Simulation summary

HSEsol predicts that HfIr2Sc3 (No. 42) has a lowest optical phonon at the zone centre (negative if imaginary) of 106.4 cm⁻¹.